- scandium mononitride, (001)-oriented film, about 9 Å thick, with Y for the outermost Sc: TPSS ionization potential 2.11 eV